Computed values

According to HSE06-D3(BJ)//r2SCAN+rVV10, the reaction Mo(cht)(CO)3 → Mo(cht)(CO)2* + CO (Mo(cht)(CO)3 = tricarbonyl(cycloheptatriene)molybdenum) at a full inhibitor layer of ethanol (bound by EtOH + OH* → C2H5O* + H2O; 5.4 per nm²), less one molecule per cell, on a-Al₂O₃ slab with 7.2 surface OH per nm² (1.11 nm² surface unit cell) (remark: not checked against measurements; from a constrained structure, not a true saddle; one patch of a glass that a learned potential made; the slab has a lower form) has a transition-state energy referenced to the reactants at infinite separation of 2.37 eV, an ETS − EIS, with the adsorbed state as initial state (IS) of 3.32 eV and an increase in TS energy caused by the inhibitor, relative to the uninhibited surface, each at its best site of 2.10 eV.
At the ωB97M-V/SMD//B3LYP-D4 level, the rupture by the aqueous HF₂⁻ anion of the silicon-silicon bond in the Si(OSiH₃)(SiH₃)₂-SiH₃ cluster used to model silicon covered by its native oxide (adduct-free direct pathway, 1 M etchant, 3 added explicit waters) (remark: this method missed its lab check; B3LYP-D4 and ωB97M-V disagree, so the saddle may be misplaced; a lower path may exist) shows a gas-phase electronic term ΔE‡_gas of the Gibbs energy of activation at 25 °C of -48.7 kJ mol⁻¹, a continuum solvation correction ΔΔG_solv to the free-energy barrier at 25 °C of 78.8 kJ mol⁻¹, a zero-point correction to the Gibbs free energy barrier at 25 °C of 7.6 kJ mol⁻¹, a thermal enthalpy term in the activation free energy at 25 °C of -0.7 kJ mol⁻¹ and an entropy correction (-TΔS) to the Gibbs activation energy at 25 °C of 58.3 kJ mol⁻¹.
According to LAK ΔSCF on r2SCAN geometries, a metal with a share of the trapped electrons at an O vacancy holding one H (charge -1; with two electrons trapped on metals) in a-InGaZnO₄ at a low density of 4.75 g/cm³ (remark: not checked against measurements; a learned potential made the glass; without the cell's charged background, about 0.2 eV higher per unit of positive charge; some sites may ionize in a larger cell; most sites are probably less stable than at charge +1) has a mean Zn 2p core-level binding-energy shift over 4 Zn sites (relative to the Zn mean in the defect-free film) of -0.23 eV, a Zn 2p binding energy minus its mean value in the defect-free film (minimum over 4 Zn sites) of -0.91 eV and a maximum ΔEB(Zn 2p) over 4 Zn-occupied sites, referenced to the mean for Zn in the defect-free film of 0.42 eV.
At the ωB97M-V//r2SCAN+rVV10 with a CCSD(T) cluster correction level, the reaction Ge-H* + SiH2Cl2 → Ge-Cl* + SiH3Cl on H-terminated Si₀.₅Ge₀.₅(100)-(2×1) (one H per dimer atom) (1.22 nm² surface unit cell) (remark: not checked against measurements; one random arrangement of the alloy) shows a ΔE_rxn (separated reactants → adsorbed products) of -0.10 eV, a reaction energy between isolated reactants and isolated products of 0.20 eV and a gaseous product desorption energy of 0.30 eV.